{"compound": "Co2CuSn4", "space_group": "C2/m", "method": "PET-OMat-S (machine-learned potential)", "wavenumber of the lowest-lying optical phonon at the Brillouin zone centre (negative if imaginary) [cm-1]": 40.50}
{"compound": "tetragonal CuH₄WNTe₄", "space_group": "I4̄", "method": "TPSSh", "calculated Eg [eV]": 1.20}
{"compound": "Mn3WO8", "space_group": "P2", "method": "r2SCAN meta-GGA", "remark": "not the ground state", "spin polarisation in the vicinity of the Fermi level [%]": 99.98, "maximum spin magnetic moment on a single atom [μB]": 3.636}
{"compound": "Cs3SbO4", "space_group": "Imm2", "method": "r2SCAN meta-GGA", "calculated Eg [eV]": 3.43}
{"compound": "tetragonal NbRb₃O₄", "space_group": "I4̄2m", "method": "SevenNet-l3i5+D3(BJ) (machine-learned potential)", "wavenumber of the lowest-lying optical phonon at the Brillouin zone centre (negative if imaginary) [cm-1]": 43.69}
{"compound": "tetragonal GaZnCuIr", "space_group": "I4̄m2", "system": "(001)-plane biaxial strain: +1.2%", "method": "PET-OMat-S (machine-learned potential)", "cell volume per atom [A^3/atom]": 13.8}
{"compound": "cubic Zn₆NSbBi₂", "space_group": "Fm3̄m", "method": "vdW-DF2", "ΔEf [eV atom⁻¹]": 0.28}
{"compound": "trigonal Pt₂HfS₂Se₄", "space_group": "P3m1", "method": "HSE06+D3", "calculated Eg [eV]": 0.77}
{"compound": "tetragonal AuSr₂LiO₄", "space_group": "P4/mmm", "system": "(001)-plane biaxial strain: -2%", "method": "DFT (PBEsol)", "electron effective mass [m0]": 0.33}
{"compound": "Na5LiSbAs", "space_group": "R3m", "method": "HSE06 hybrid DFT", "ΔEf [eV atom⁻¹]": -0.46}
{"compound": "monoclinic C₆H₈I₂N₂Ni", "space_group": "P2/c", "method": "SOGGA", "remark": "doubtful", "relative permittivity εr (electronic contribution, averaged over directions)": 3.619, "direction-averaged n(0)": 1.902}
{"compound": "hexagonal LuCaNaH₆", "space_group": "P6̄", "system": "(112̄0)-plane biaxial strain: +1.6%", "method": "HSE06 hybrid DFT", "unit-cell parameter a [Å]": 5.829, "c lattice constant [Å]": 3.460, "ρ_calc [g cm⁻³]": 4.029, "average distance from each atom to its closest neighbor [Å]": 2.201, "d_min(H–first shell) [Å]": 2.164, "longest H bond length in the first coordination shell [Å]": 2.639}
{"compound": "CsCl-type AuSc", "method": "PET-OMAD-S (machine-learned potential)", "Voigt–Reuss–Hill shear modulus [GPa]": 39.21, "E_Hill [GPa]": 105.0, "C11 [GPa]": 142.0, "C12 [GPa]": 91.42, "C44 [GPa]": 52.60, "VRH Poisson's ratio": 0.338}
{"compound": "cubic perovskite BaMoO3", "space_group": "Pm-3m", "method": "WC", "VRH Poisson's ratio": 0.281, "polycrystalline longitudinal elastic wave velocity vl [km/s]": 6.813, "isotropic aggregate VS [km/s]": 3.760, "Debye temperature from elastic constants [K]": 530.2}
{"compound": "Sr3In2O5Te", "space_group": "P4/mmm", "method": "SevenNet-l3i5 (machine-learned potential)", "C44 [GPa]": 22.05, "VRH Poisson's ratio": 0.339, "polycrystalline longitudinal elastic wave velocity vl [km/s]": 4.427, "isotropic aggregate VS [km/s]": 2.187, "Debye temperature from elastic constants [K]": 274.4}
{"compound": "Ag4Sn", "space_group": "R-3m", "method": "DFT (PBEsol)", "ΔEf [eV atom⁻¹]": 0.06}
{"compound": "tetragonal Pb₄PdPt", "space_group": "P4/mmm", "method": "TM", "remark": "doubtful: it includes the strain energy of another functional's geometry", "ΔEf [eV atom⁻¹]": -0.10}
{"compound": "monoclinic Au₂Ag₃Pd₅Mg₂", "space_group": "Cm", "system": "P = 7.5 GPa", "method": "LAK", "N(E) within ~0.4 eV of EF [states/eV per atom]": 0.306}
{"compound": "Sr2RuAlO6", "space_group": "Fm-3m", "method": "PBEsol+SOC", "remark": "not the ground state", "net magnetization [μB/atom]": 0.25}
{"compound": "rhombohedral Al₂Ta₃S₆", "space_group": "R32", "method": "sX-LDA", "calculated Eg [eV]": 0.00}
{"compound": "monoclinic SnHgAg₂STe₃", "space_group": "Cm", "method": "OFR2", "cell volume per atom [A^3/atom]": 30.4}
{"compound": "tetragonal Pb₂Co₂Ir₂ZrHf", "space_group": "P4̄m2", "method": "HSE06 hybrid DFT", "remark": "doubtful: it relaxed to a cell whose proportions differ from the given one's by over 8%", "calculated Eg [eV]": 0.42}
{"compound": "rhombohedral YGdAs₂", "space_group": "R3̄m", "method": "r2SCAN meta-GGA", "N(E) within ~0.2 eV of EF [states/eV per atom]": 0.080, "spin polarisation in the vicinity of the Fermi level [%]": 27.81, "maximum spin magnetic moment on a single atom [μB]": 6.794}
{"compound": "orthorhombic Zn₂PtCa₂", "space_group": "Immm", "method": "DFT (PBEsol)", "cell volume per atom [A^3/atom]": 21.0}
{"compound": "trigonal Sn₂Pb₃MgTe₆", "space_group": "P3m1", "method": "DFT (PBEsol)", "ΔEf [eV atom⁻¹]": -0.41}
{"compound": "trigonal Nb₂SrS₆", "space_group": "P3̄1m", "method": "DFT (PBEsol)", "C44 [GPa]": 11.05, "optical transition energy (median) [eV]": 2.349}
{"compound": "Hf₂CS MAX phase", "method": "r2SCAN meta-GGA", "ΔEf [eV atom⁻¹]": -1.55}
{"compound": "hexagonal GaOs₆Mn", "space_group": "P6̄m2", "method": "MACE-MPA-0 (machine-learned potential)", "Voigt–Reuss–Hill shear modulus [GPa]": 133.0, "E_Hill [GPa]": 349.8, "C11 [GPa]": 508.8, "C12 [GPa]": 225.1, "C13 [GPa]": 206.7, "C33 [GPa]": 549.6}
{"compound": "monoclinic BiSnAu₂", "space_group": "Cm", "method": "r2SCAN meta-GGA", "cell volume per atom [A^3/atom]": 24.4}
{"compound": "monoclinic Zn₃Ni₇", "space_group": "C2/m", "system": "opposite spins on successive (010) layers", "method": "optB86b-vdW", "remark": "doubtful: it includes the strain energy of another functional's geometry", "ΔE relative to the ferromagnetic (FM) start [meV per Ni atom]": 3.33}
{"compound": "CdSe", "space_group": "Fm-3m", "system": "+3.6% shear strain between [110] and [001]", "method": "rSCAN", "Fermi-surface average of vF [10⁵ m/s]": 3.213, "strain energy [meV atom⁻¹]": 2.899, "shear stress σs [GPa]": 1.126}
{"compound": "trigonal Hf₂AgN₃", "space_group": "P3̄m1", "method": "PET-OMAD-S+D3(BJ) (machine-learned potential)", "cell volume per atom [A^3/atom]": 12.1}